B46C13 (space group P1); r2SCAN; energy of formation -0.10 eV/atom
BaFeTe3 (space group P42/m, #84); r2SCAN; net moment 0.00 μB/atom
Ba2Mn3CuSb3Te (space group P4/nmm, #129); r2SCAN; volume 27.6 Å³/atom
ZnFeAuSe3 (space group P222); PET-OMat, harmonic, on a structure that the potential relaxed and DFT didn't; lowest optical phonon at Γ (negative if imaginary) by a learned potential -4 cm⁻¹; highest phonon at Γ without the LO shift by a learned potential 310 cm⁻¹; lowest phonon among the waves that double the cell (negative if imaginary) by a learned potential -4 cm⁻¹; top of the phonon spectrum by a learned potential 310 cm⁻¹
germania (GeO2) (space group C2/m, #12), (100) face; r2SCAN; ionization energy 8.84 eV
TeSO (space group Pbca); r2SCAN+rVV10; density 4.77 g/cm³; energy above competing phases 147 meV/atom; cohesive energy 3.27 eV/atom
CeTm2O4 (space group I4/mmm); r2SCAN+U; energy of formation -3.62 eV/atom
Li7SbSe2 (space group I4/mmm), (103) surface; r2SCAN; surface energy 0.38 J/m2
CrTiO3 (space group R3c); r2SCAN+U; net moment 0.40 μB/atom
Pd6Se (space group Pnma); r2SCAN+DMFT at 600 K with a fixed double counting, paramagnetic; paramagnet's gap by DMFT 0.0 eV; mass enhancement by DMFT 1.08; electronic heat capacity coefficient γ by DMFT, per formula unit 10.3 mJ/(mol K²); largest instantaneous local moment along one axis by DMFT 0.66 μB; paramagnet's largest lasting local moment along one axis by DMFT 0.04 μB
MgTiN2 (space group R-3m, #166); r2SCAN; shear modulus 170.2 GPa; Young's modulus 405 GPa
iron(II) telluride (FeTe) (space group C2/m, #12); r2SCAN+rVV10 (remark: the magnetic order is undecided); net moment 1.36 μB/atom